DFT results

[HSE] In on P's site near the interface of Al2O3 on In-terminated InP(001), 4.7 Å into the InP from interface 2, the lower cation-terminated (001) face of InP against Al2O3, at a site bonded to 4 In (remark: one site in one model; shallow levels aren't counted; includes a wider rearrangement of the stack): stable defect charge at E_F − E_V = 0, with E_V that of InP = 4 e, thermodynamically stable charge state at E_F = E_CBM in InP = -1 e